First-principles data

YTaRu2 [P4/mmm] | r²SCAN | interband ε2 (0.5 eV): 44 | interband ε2 (0.75 eV): 40 | interband ε2 (1 eV): 29 | interband ε2 (1.25 eV): 26 | interband ε2 (1.5 eV): 23 | interband ε2 (2 eV): 22
Zn2Ti2SnO7 [Cmc21], 119Sn Mössbauer spectrum | r²SCAN | isomer shift against CaSnO3 or SnO2 (Sn): 3.55 mm/s | quadrupole splitting (Sn): 1.35 mm/s | field gradient Vzz (Sn): -16.0 ×10²¹ V/m² | field gradient's asymmetry (Sn): 0.27